First-principles data

Calculations on orthorhombic LiAgCu$_2$O$_2$ in Ibam with r2SCAN yield a heat of formation of -0.84 eV atom⁻¹.
Calculations on cubic Y$_2$CuTe$_4$ in Fd-3m with r²SCAN+rVV10 yield a heat of formation of -1.13 eV atom⁻¹.
Calculations on ULiRb2S4 in P2/m, #10 with r²SCAN+rVV10 yield a heat of formation of -1.57 eV atom⁻¹.
With r²SCAN+rVV10, we obtain for C18H16FNO in P21 a heat of formation of -0.07 eV atom⁻¹.
Experiment gives NaNbO3 (Pbcm) a formation enthalpy of -1315.9 kJ/mol (298 K). Calculations on tetragonal NaNbO3 in P4/mbm with r2SCAN yield a heat of formation of -2.73 eV atom⁻¹.
With r2SCAN, we obtain for K2NF7 in P-1 a heat of formation of -1.41 eV atom⁻¹.
Calculations on monoclinic LiPb$_2$BrCl$_4$ in C2/m with r²SCAN+rVV10 yield a heat of formation of -1.52 eV atom⁻¹.
Calculations on orthorhombic BaAgScTe$_2$Se in Cmcm with r²SCAN+rVV10 yield a heat of formation of -1.46 eV atom⁻¹.
Calculations on K2Sr2TeO6 in C2/m with r2SCAN yield a heat of formation of -2.12 eV atom⁻¹.
Calculations on monoclinic Y$_4$Cu$_2$Ga$_5$ in P2/m with r2SCAN yield a heat of formation of -0.49 eV atom⁻¹.
Calculations on tetragonal FePa$_4$O$_{10}$ in I4/m with r2SCAN yield a heat of formation of -3.51 eV atom⁻¹.
Calculations on orthorhombic Tm$_2$YbS$_4$ in Pnma with r2SCAN yield a heat of formation of -2.43 eV atom⁻¹.
Calculations on tetragonal PuSF in P4/nmm with r2SCAN yield a heat of formation of -3.07 eV atom⁻¹.
Calculations on monoclinic NbMoSe$_5$ in P2$_1$/m with r²SCAN+rVV10 yield a heat of formation of -0.72 eV atom⁻¹.
With r2SCAN, we obtain for Ba2Au6ZnSn in C2/m a heat of formation of -0.53 eV atom⁻¹.
Calculations on tetragonal ZrFeNiSi$_2$ in I-4m2 with r2SCAN yield a heat of formation of -0.68 eV atom⁻¹.